## TaMo3C4 (P6_3/mmc)
r2SCAN meta-GGA results
net magnetic moment: 0.0 μB/atom

## CaAl2Te4 (I422)
r²SCAN+rVV10 results
net magnetic moment: 0.0 μB/atom

## Bi3In2Ga3O12 (Ia-3d)
r2SCAN meta-GGA results
net magnetic moment: 0.0 μB/atom

## Sr8MgAl3Nb4O24 (P4/m)
r2SCAN meta-GGA results
net magnetic moment: 0.0 μB/atom

## LaBiAl2O6 (R3)
r2SCAN meta-GGA results
net magnetic moment: 0.0 μB/atom

## Mn4AlSi3N8 (P-4)
r2SCAN meta-GGA results
net magnetic moment: 0.0 μB/atom

## ScS2 (Immm)
r2SCAN meta-GGA results
net magnetic moment: 0.0 μB/atom

## Ba2PtAu2 (Amm2)
r2SCAN meta-GGA results
net magnetic moment: 0.0 μB/atom

## rock-salt ScN (Fm-3m)
DFT (PBEsol) results
net magnetic moment: 0.0 μB/atom

## GaTi8N4 (I4/m)
r2SCAN meta-GGA results
net magnetic moment: 0.0 μB/atom

## Pd7Al12 (P3m1)
r2SCAN meta-GGA results
net magnetic moment: 0.0 μB/atom

## La2Te2O7 (Fd-3m)
r²SCAN+rVV10 results
net magnetic moment: 0.0 μB/atom

## In2Ta4O11 (R-3c)
r2SCAN meta-GGA results
net magnetic moment: 0.0 μB/atom

## Fe7N2 (C222_1)
r2SCAN meta-GGA results
net magnetic moment: 2.0 μB/atom

## VO(AsO4) (Pnma)
r2SCAN meta-GGA results
net magnetic moment: 0.0 μB/atom

## KV15F48 (P-1)
r²SCAN+U results
remark: the magnetic order is undecided
net magnetic moment: 0.4 μB/atom

## Cu11MnAs4S13 (I-4)
r2SCAN meta-GGA results
net magnetic moment: 0.1 μB/atom

## NaCa3La3Cd6As6Se5 (P3m1)
r2SCAN meta-GGA results
net magnetic moment: 0.0 μB/atom

## Rb2LiCuMg2Te3Se (P1)
r²SCAN+rVV10 results
net magnetic moment: 0.0 μB/atom

## Li9NiCo5Si5O20 (Pc)
r²SCAN+U results
net magnetic moment: 0.0 μB/atom

## YMg2Pd3 (Cmmm)
r2SCAN meta-GGA results
net magnetic moment: 0.0 μB/atom

## B1 magnesium monosulfide
HSE06 hybrid DFT results
net magnetic moment: 0.0 μB/atom

## Ca5Pd24Ag3 (Cmm2)
r2SCAN meta-GGA results
net magnetic moment: 0.0 μB/atom

## Sm2TaC2N (P-3m1)
r2SCAN meta-GGA results
remark: 4f moments left out
net magnetic moment: 0.0 μB/atom